## LaNiRhSi2 (I-4m2)
DFT-r2SCAN results
electric field gradient V<sub>zz</sub> at La: -3.06 ×10²¹ V/m²
asymmetry parameter η of the La EFG tensor: 0.00
La quadrupolar coupling constant C<sub>Q</sub> (absolute value): 15.2 MHz
highest nuclear quadrupole resonance frequency of lanthanum: 3.26 MHz
electric field gradient V<sub>zz</sub> at Ni: -3.51 ×10²¹ V/m²
asymmetry parameter η of the Ni EFG tensor: 0.00

## Zr5Fe6Al (Immm)
DFT-r2SCAN results
electric field gradient V<sub>zz</sub> at Al: 0.44 ×10²¹ V/m²
asymmetry parameter η of the Al EFG tensor: 0.88
Al quadrupolar coupling constant C<sub>Q</sub> (absolute value): 1.54 MHz
highest nuclear quadrupole resonance frequency of aluminum: 0.417 MHz

## Cr<sub>3</sub>W (P4/mmm, No. 123)
DFT-r2SCAN results
electric field gradient V<sub>zz</sub> at W: -9.09 ×10²¹ V/m²
asymmetry parameter η of the W EFG tensor: 0.00

## Ag<sub>3</sub>InSr<sub>3</sub> (C2/m, No. 12)
DFT-r2SCAN results
electric field gradient V<sub>zz</sub> at In: -8.49 ×10²¹ V/m²
asymmetry parameter η of the In EFG tensor: 0.89
In quadrupolar coupling constant C<sub>Q</sub> (absolute value): 159 MHz
highest nuclear quadrupole resonance frequency of indium: 24.6 MHz

## BiNa<sub>2</sub>O<sub>6</sub>Pu (R3, No. 146)
r2SCAN+U results
electric field gradient V<sub>zz</sub> at Bi: -0.57 ×10²¹ V/m²
asymmetry parameter η of the Bi EFG tensor: 0.25
Bi quadrupolar coupling constant C<sub>Q</sub> (absolute value): 5.82 MHz
highest nuclear quadrupole resonance frequency of bismuth: 0.964 MHz

## Ca<sub>3</sub>In<sub>2</sub>Pd<sub>7</sub> (R-3m, No. 166)
DFT-r2SCAN results
electric field gradient V<sub>zz</sub> at In: -15.1 ×10²¹ V/m²
asymmetry parameter η of the In EFG tensor: 0.00
In quadrupolar coupling constant C<sub>Q</sub> (absolute value): 282 MHz
highest nuclear quadrupole resonance frequency of indium: 46.9 MHz

## C<sub>17</sub>H<sub>13</sub>BF<sub>2</sub>N<sub>2</sub>O (P-1, No. 2)
r2SCAN+rVV10 results
electric field gradient V<sub>zz</sub> at B: 0.128 ×10²¹ V/m²
asymmetry parameter η of the B EFG tensor: 0.64
B quadrupolar coupling constant C<sub>Q</sub> (absolute value): 0.126 MHz
highest nuclear quadrupole resonance frequency of boron: 0.067 MHz
electric field gradient V<sub>zz</sub> at O: 13.6 ×10²¹ V/m²
asymmetry parameter η of the O EFG tensor: 0.18

## BaBr<sub>4</sub>Sr (R-3m, No. 166)
r2SCAN+rVV10 results
electric field gradient V<sub>zz</sub> at Ba: -0.24 ×10²¹ V/m²
asymmetry parameter η of the Ba EFG tensor: 0.00
Ba quadrupolar coupling constant C<sub>Q</sub> (absolute value): 1.36 MHz
highest nuclear quadrupole resonance frequency of barium: 0.680 MHz
electric field gradient V<sub>zz</sub> at Sr: -0.34 ×10²¹ V/m²
asymmetry parameter η of the Sr EFG tensor: 0.00